Simulation summary

Formula  Space group  Functional  Shear modulus (Hill average) [GPa]  Young's modulus (Hill average) [GPa]  Elastic constant C11 [GPa]  Elastic constant C12 [GPa]  Elastic constant C13 [GPa]  Elastic constant C33 [GPa]
BaTiNiAs$_2$ (barium titanium nickel arsenide)  I$\bar{4}$m2, #119  PET-OMat-S (machine-learned potential)  29.87  76.94  103.6  38.84  45.79  78.55
CuMgAs  P63mc  HSE06  29.32  75.80  151.2  40.01  25.72  86.38